First-principles data

Ge3Si2C (space group I-4m2), neutral Ge vacancy (next to 4 Si), 54-atom cell, from the pure elements by HSE06 (remark: doubtful: it includes the strain energy of another functional's geometry) -> defect formation energy 2.05 eV
orthorhombic CuGeO3, Cu-site Sb (Sb_Cu), 1 out of 8 by rVV10 (remark: not the ground state) -> total spin magnetic moment of the cell 6 μ_B, largest local spin magnetic moment μ_spin 0.613 μ_B
CaGe2Zn3 (space group C2/m, No. 12), (100) surface, 21.5 Å thin film by r²SCAN+rVV10 -> electronic DOS in a window of about ±0.2 eV centered on the Fermi energy 0.245 states/eV per atom
AlCu2Te4Zn (space group Fmm2, No. 42) by PET-OMat-S (machine-learned potential) -> cell volume per atom 27.7 Å^3/atom
hexagonal Ni3Sn by LDA (remark: doubtful: the average over energy may be far from the value at the Fermi level itself, and can even change the other way) -> electronic DOS in a window of about ±0.4 eV centered on the Fermi energy 0.858 states/eV per atom
SrGaP (space group Pnma), (100) surface, 10.8 Å film by SevenNet-l3i5 (machine-learned potential) -> specific surface energy 0.75 J/m2
N3Y2Zr (space group P-3m1, No. 164) by LDA -> calculated band gap 0.00 eV
NbS5Ta (space group C2, No. 5) by PBEsol -> enthalpy of formation -0.77 eV/atom
orthorhombic BeSiN2 (space group Pna21), Cl substituting for N (site 1 of 2), 6.25% Cl by HSE06 -> unit-cell parameter a 5.075 Å, lattice parameter b 5.792 Å, c-axis length 4.759 Å, average distance from the impurity site to the 4 nearest atoms 2.228 Å, ΔV_atom/V_atom 5.573 %
β-B2O3 (space group Cmc21, No. 36), (010) surface, 9.2 Å thin film by r2SCAN (remark: doubtful: it includes the strain energy of another functional's geometry) -> specific surface energy 0.64 J/m2; vs experiment: B2O3 (phase not stated): mean surface energy 0.096 J/m² (solid)
F6HgLiRb (space group P312, No. 149), neutral F self-interstitial (F_i), relative to the pure elements, supercell of 27 atoms by PET-MAD-S 1.6 (machine-learned potential) -> defect formation energy 0.09 eV
Ba2Pt3Zn6 (space group P-62m, No. 189), (10-10) surface, 13.5 Å thin film by PBEsol -> electronic DOS in a window of about ±0.2 eV centered on the Fermi energy 0.449 states/eV per atom
As3CsMg2Zn2 (space group P-4m2, No. 115), neutral vacancy on the As sublattice (V_As) (4-fold site), 32-atom supercell by PBEsol -> calculated widest band gap in the vicinity of the Fermi level 0.242 eV, calculated energy gap between occupied and unoccupied states 0.000 eV
Pd6Sb2Sn (space group P-62m, No. 189) by MS-PBEl (remark: doubtful: it includes the strain energy of another functional's geometry) -> enthalpy of formation -0.52 eV/atom
Ag8LaZn4 (space group C2/m, No. 12), neutral Ag self-interstitial (Ag_i), 26-atom supercell by HSE06 -> electronic DOS in a window of about ±0.4 eV centered on the Fermi energy 0.311 states/eV per atom
CdO5SiSn (space group C2/c, No. 15), neutral vacancy on the Cd sublattice (V_Cd), 48-atom supercell by rev-vdW-DF2 -> total spin magnetic moment of the cell 2 μ_B, largest local spin magnetic moment μ_spin 0.615 μ_B
BaMnP2Se8 (space group P-3), (11-20) surface, 9.1 Å film by HSE12s -> magnetic moment per atom 0.25 Bohr magnetons per atom
S4V3 (space group P63/m, No. 176), S-site Te (Te_S) (4-fold site), 1 out of 16 by r²SCAN+D3(BJ)-ATM -> electronic DOS in a window of about ±0.4 eV centered on the Fermi energy 0.522 states/eV per atom
alpha-K3NiO2 by vdW-DF-C09 (remark: doubtful) -> calculated widest band gap in the vicinity of the Fermi level 0.970 eV
AgO5Se2 (space group P-1, No. 2), Ag-site Cu (Cu_Ag), 1 out of 4 by LDA (remark: doubtful: it includes the strain energy of another functional's geometry) -> substitution energy -0.76 eV
Y5Sb3 (space group P63/mcm), neutral Y vacancy (8-fold site), 32-atom cell, Sb-rich by HSE06 (remark: doubtful: it includes the strain energy of another functional's geometry) -> defect formation energy -0.87 eV
AgIr2Mg3 (space group P4/mmm, No. 123), (110) surface, 4.5 Å thin film by MS-PBEl -> work function 3.38 eV
BaGeMg (space group P213, No. 198), (110) surface, 15.3 Å thin film by LDA -> calculated band gap 0.16 eV
Hf2SSe3 (space group P3m1, No. 156), Hf-site Bi (Bi_Hf) (next to 6 Se), 1 out of 8 by r2SCAN -> calculated energy gap between occupied and unoccupied states 0.000 eV
Hf3N (space group P6322, No. 182) by PBEsol -> bulk modulus 163 GPa
NiSi2Sr (space group R-3m, No. 166), Si-site As (As_Si), 1 out of 16 by HSE06 -> substitution energy -0.22 eV
CuNi6Ru (space group P4/mmm, No. 123), neutral vacancy on the Ru sublattice (V_Ru), relative to the pure elements, supercell of 32 atoms by MACE-MPA-0 (machine-learned potential) -> defect formation energy 1.13 eV
hexagonal Co3N, N-site As (As_N), 16.7% As substitution by PBEsol+DMFT -> maximum long-time d-shell magnetic moment in the paramagnetic phase 0.570 μ_B, maximum instantaneous local moment of a d shell 1.570 μ_B
BeCdSe2 (space group Pna21) by PBEsol -> enthalpy of formation -0.66 eV/atom
Sn2Si7C (space group R3m) by PBEsol -> enthalpy of formation 0.23 eV/atom
CoRuSi2Y2 (space group P-4m2, No. 115), neutral antisite Si on the Co sublattice (Si_Co), relative to the pure elements, supercell of 24 atoms by PET-OMat-S (machine-learned potential) -> defect formation energy 1.23 eV
CaGa4O7 (space group C2/c, No. 15), O-site C (C_O) (site 1 of 4), 1 out of 14 by HSE06 -> calculated widest band gap in the vicinity of the Fermi level 2.353 eV, calculated energy gap between occupied and unoccupied states 2.353 eV, total spin magnetic moment of the cell 2 μ_B, largest local spin magnetic moment μ_spin 1.076 μ_B